{"compound": "BiSb3Se4Te2", "space_group": "Cm", "system": "S substituting for Se (site 2 of 4), 1 in 12", "method": "r2SCAN+D3(BJ)", "substitution energy [eV]": 0.05}
{"compound": "S8SnTi2Zr", "space_group": "P3m1, no. 156", "system": "Cl dopant on a S site (site 2 of 8), 1 in 24", "method": "r2SCAN+D3(BJ)", "substitution energy [eV]": -0.40}
{"compound": "TiHf2TaSe8", "space_group": "C2/m", "system": "Te substituting for Se (next to 1 Hf and 2 Ta), 1 in 24", "method": "r2SCAN+D3(BJ)", "substitution energy [eV]": 0.83}
{"compound": "AgNCO", "space_group": "P21/m", "system": "P substituting for O, 1 in 8", "method": "DFT-LDA", "remark": "doubtful: it includes the strain energy of another functional's geometry", "substitution energy [eV]": 1.64}
{"compound": "AsIn4P3", "space_group": "P3m1, no. 156", "system": "Si dopant on an As site (site 1 of 2), 1 in 6", "method": "r²SCAN", "substitution energy [eV]": 1.79}
{"compound": "C3N6Y2", "space_group": "C2/m, no. 12", "system": "Se dopant on a N site (site 3 of 3), 1 in 18", "method": "DFT-LDA", "remark": "doubtful: it includes the strain energy of another functional's geometry", "substitution energy [eV]": 4.35}
{"compound": "Ag2Al9Cu2Ni2", "space_group": "P3m1, no. 156", "system": "Mg dopant on a Cu site (site 2 of 2), 1 in 6", "method": "HSE", "substitution energy [eV]": 1.69}
{"compound": "wurtz-stannite Ag2CdS4Si", "system": "Sb dopant on a Si site, 1 in 4", "method": "r²SCAN", "substitution energy [eV]": 2.65}
{"compound": "Cu2Ge2U", "space_group": "I4/mmm, no. 139", "system": "Si dopant on a Ge site, 1 in 10", "method": "GGA-PBEsol", "substitution energy [eV]": -0.35}
{"compound": "Cu11In9", "space_group": "P2/m", "system": "Zn substituting for In (site 1 of 5), 1 in 18", "method": "r²SCAN", "substitution energy [eV]": -0.26}
{"compound": "ReO3-type O3W", "system": "Re dopant on a W site, 1 in 8", "method": "r²SCAN", "remark": "doubtful", "substitution energy [eV]": 1.93}
{"compound": "SrPt4Ga2Al", "space_group": "R-3m", "system": "Ca substituting for Sr, 1 in 4", "method": "GGA-PBEsol", "substitution energy [eV]": -0.01}
{"compound": "V7Cr", "space_group": "I4/mmm", "system": "Ni substituting for Cr, 1 in 4", "method": "r²SCAN", "substitution energy [eV]": -0.91}
{"compound": "Ag2Ba3Mg", "space_group": "P4/mmm, no. 123", "system": "Cu dopant on an Ag site, 1 in 8", "method": "r²SCAN", "substitution energy [eV]": 0.71}
{"compound": "Cr23C6", "space_group": "Fm-3m", "system": "Cl substituting for C, 1 in 6", "method": "HSE", "substitution energy [eV]": 3.96}
{"compound": "CdI2-type S2Si", "space_group": "P-3m1, no. 164", "system": "Sn dopant on a S site, 1 in 48", "method": "SevenNet-l3i5+D3(BJ) (machine-learned potential)", "substitution energy [eV]": 1.15}